* clean Mo(110), ordered monolayer of the carboxylic acid C13H10O2 (R-COOH → RCOO* + ½ H2, R = biphenyl-4-yl): rev-vdW-DF2 (remark: not checked against measurements; a small difference, which magnifies errors; at one density or more, a carboxylate has bent over, and binds through its carbon too) ΔE per added molecule (3.58 → 4.09 molecules/nm², ΔE < 0 favorable) -2.8 eV, ΔE per added molecule (4.09 → 4.77 molecules/nm², ΔE < 0 favorable) -2.2 eV
* a-Al2O3 with an OH site density of 7.2 sites/nm², inhibitor layer of methanesulfonic acid (bound by MeSO3H + OH* → CH3SO3* + H2O), 1.11 nm² periodic slab model: HSE06-D3(BJ)//r²SCAN+rVV10 (remark: r2SCAN+rVV10 missed its lab check on layers' densities and losses; one patch of a glass that a learned potential made; the slab has a lower form) reaction energy per additional molecule on increasing the coverage from 0 to 0.9 nm⁻² -1.46 eV, reaction energy per additional molecule on increasing the coverage from 0.9 to 1.8 nm⁻² -1.30 eV, reaction energy per additional molecule on increasing the coverage from 1.8 to 2.7 nm⁻² -0.93 eV, reaction energy per additional molecule on increasing the coverage from 2.7 to 3.6 nm⁻² -0.87 eV, reaction energy per additional molecule on increasing the coverage from 3.6 to 4.5 nm⁻² 0.16 eV
* a-SiO2 with an OH site density of 4.1 sites/nm², inhibitor layer of chlorotrimethylsilane (bound by SiMe3Cl + H* → SiC3H9* + HCl), 1.45 nm² periodic slab model: r²SCAN+rVV10 (remark: this method missed its lab check on layers' densities and losses; one patch of a glass that a learned potential made; the slab has a lower form; this layer may not form) reaction energy per additional molecule on increasing the coverage from 0 to 0.7 nm⁻² -0.34 eV, reaction energy per additional molecule on increasing the coverage from 0.7 to 1.4 nm⁻² -0.32 eV, reaction energy per additional molecule on increasing the coverage from 1.4 to 2.1 nm⁻² -0.09 eV, reaction energy per additional molecule on increasing the coverage from 2.1 to 2.8 nm⁻² 0.06 eV, reaction energy per additional molecule on increasing the coverage from 2.8 to 3.4 nm⁻² 0.27 eV
* clean W(110), ordered monolayer of the carboxylic acid C13H10O2 (R-COOH → RCOO* + ½ H2, R = biphenyl-4-yl): rev-vdW-DF2 (remark: not checked against measurements; a small difference, which magnifies errors; at one density or more, a carboxylate has bent over, and binds through its carbon too) ΔE per added molecule (3.54 → 4.04 molecules/nm², ΔE < 0 favorable) -3.0 eV
* bare Cu(111), inhibitor layer of 1,2,4-triazole (bound by triazole → C2H2N3* + ½ H2), 1.48 nm² cell: optB88-vdW//r²SCAN+rVV10 (remark: r2SCAN+rVV10 missed its lab check on layers' densities and losses) reaction energy per additional molecule on increasing the coverage from 4 to 4.7 nm⁻² -0.82 eV, reaction energy per additional molecule on increasing the coverage from 4.7 to 5.4 nm⁻² -0.24 eV, reaction energy per additional molecule on increasing the coverage from 5.4 to 6.1 nm⁻² 0.25 eV
* OH/NH-terminated β-Si3N4(0001) (6.0 and 6.0 nm⁻², respectively), ordered monolayer of the silanetriol C18H40O3Si (O-H* + R-Si(OH)3 → O-Si(OH)2R* + H2O, R = octadecyl): rev-vdW-DF2 (remark: not checked against measurements; the silanes aren't cross-linked; a small difference, which magnifies errors) ΔE per added molecule (2.00 → 4.00 molecules/nm², ΔE < 0 favorable) -1.5 eV
* AlN(0001) with 75% of the surface Al atoms bearing NH2 and 25% bearing NH3, inhibitor layer of butylphosphonic acid (bound by BuPO3H2 → PC4H10O3* + H*), 1.00 nm² periodic slab model: HSE06-D3(BJ)//r²SCAN+rVV10 (remark: r2SCAN+rVV10 missed its lab check on layers' densities and losses; the polar slab has an unscreened field; this layer may not form) reaction energy per additional molecule on increasing the coverage from 0 to 1 nm⁻² -1.65 eV, reaction energy per additional molecule on increasing the coverage from 1 to 2 nm⁻² -1.88 eV, reaction energy per additional molecule on increasing the coverage from 2 to 3 nm⁻² -1.55 eV, reaction energy per additional molecule on increasing the coverage from 3 to 4 nm⁻² -1.62 eV, reaction energy per additional molecule on increasing the coverage from 4 to 5 nm⁻² -0.61 eV
* clean Cu2O(111), ordered monolayer of the amine C8H19N (R-NH2 → RNH2*, R = octyl): r²SCAN+rVV10 on rev-vdW-DF2 geometries (remark: not checked against measurements; a non-stoichiometric surface may be more stable; a small difference, which magnifies errors; at one density or more, not every molecule is bonded to the surface; at one density or more, includes a rearrangement of the surface) ΔE per added molecule (3.23 → 4.84 molecules/nm², ΔE < 0 favorable) -1.2 eV